bare amorphous InGaZnO4, surface Ga atom (bonded to H and 3 O; 1.9 Å below the adsorbate-free surface's top heavy atom) beside reacted SiH3(NMe2) (split into C2H8NSi (on O and Zn) and H (on Ga)), coverage 0.86 per nm² by r²SCAN+rVV10 (remark: one small patch, and a learned potential made the glass; other products may be lower) -> internuclear distance of the gallium-hydrogen bond 1.53 angstrom, min. Ga-O bond distance 1.84 angstrom, longest Ga-O bond distance 1.91 angstrom